DFT (PBEsol) run on ruthenium aluminide (RuAl) (space group Pm-3m), ledge along [011] on the (100) surface terminated by the Al layer, from the stepped (5 -1 1) surface with 10.5 Å wide terraces, stoichiometric unreconstructed steps one layer high, edge termination most favoured by PBEsol at the middle of the chemical potential range, with 6-coordinate Al as its most undercoordinated atom, evaluated for 10-coordinate Al (neighbours counted to 3.09 Å) finished: outward displacement from the bulk site (normal to the vicinal surface) = 0.00 Å, mean change in its bond lengths from the bulk = -0.5 %